Q: What does PBEsol give for a thin (112̄0)-oriented layer of CdSiP₂ (~8 Å thick, indexed on the ordered crystal's axes, outermost P replaced by As)?
A: The electron affinity is 4.56 eV.

Q: What does PET-MAD-S 1.6 (machine-learned potential) give for the (010) facet of AgCuS (Cmcm) (13.4 Å thick film)?
A: The γ_surf is 0.45 J/m2.